| crystal | symmetry | method | result |
|---|---|---|---|
| In5AlAs5P | Pmm2, No. 25 | GGA-PBEsol | GH 28.73 GPa; Young's modulus (Voigt–Reuss–Hill average) 74.12 GPa; highest Gamma-point phonon wavenumber of the calculated cell 358.0 cm⁻¹; mixing energy relative to In5AlP6 and In5AlAs6 in the Pmm2 structure 2.623 meV atom⁻¹; polycrystalline Poisson's ratio ν (Hill average) 0.290; calculated Vickers hardness (empirical relation) 4.338 GPa |
| Cu2GaBi | P-6m2 | SevenNet-l3i5 (machine-learned potential) | GH 11.14 GPa; Young's modulus (Voigt–Reuss–Hill average) 31.87 GPa; elastic modulus C11 85.15 GPa; elastic modulus C12 77.70 GPa; elastic modulus C13 63.83 GPa; elastic modulus C33 110.5 GPa |
| Ga2Sc5InN8 | P1, No. 1 | PET-MAD-S 1.6+D3(BJ) (machine-learned potential) | GH 59.40 GPa; Young's modulus (Voigt–Reuss–Hill average) 156.4 GPa; highest Gamma-point phonon wavenumber of the calculated cell 677.4 cm⁻¹ |
| BaCo2AsPO8 | R3 | MACE-MPA-0 (machine-learned potential) | GH 37.34 GPa; Young's modulus (Voigt–Reuss–Hill average) 94.54 GPa; highest Gamma-point phonon wavenumber of the calculated cell 1059 cm⁻¹; mixing energy relative to BaCo2As2O8 and BaCo2P2O8 in the R-3 structure 1.270 meV atom⁻¹; polycrystalline Poisson's ratio ν (Hill average) 0.266; aggregate compressional wave velocity VP 5.010 km s⁻¹ |
| Ti3SeS2 | Cm | PET-MAD-S 1.6 (machine-learned potential) | GH 76.27 GPa; Young's modulus (Voigt–Reuss–Hill average) 188.5 GPa |
| CdHgSeTe | P3m1 | SevenNet-0 (machine-learned potential) | GH 8.25 GPa; Young's modulus (Voigt–Reuss–Hill average) 23.03 GPa; elastic modulus C11 47.07 GPa; elastic modulus C12 33.50 GPa; elastic modulus C13 29.11 GPa; elastic modulus C33 55.13 GPa |
| CdSb4 | P21/c, No. 14 | PET-MAD-S 1.6 (machine-learned potential) | GH 11.73 GPa; Young's modulus (Voigt–Reuss–Hill average) 31.39 GPa; polycrystalline Poisson's ratio ν (Hill average) 0.338; aggregate compressional wave velocity VP 2.803 km s⁻¹; polycrystalline transverse sound velocity 1.388 km s⁻¹; Debye temperature from elastic constants 145.1 K |
| LuY2Ni3Sb3 | P3m1, No. 156 | PET-OMat-S+D3(BJ) (machine-learned potential) | GH 70.12 GPa; Young's modulus (Voigt–Reuss–Hill average) 172.5 GPa; elastic modulus C11 198.1 GPa; elastic modulus C12 57.80 GPa; elastic modulus C13 65.68 GPa; elastic modulus C33 183.4 GPa |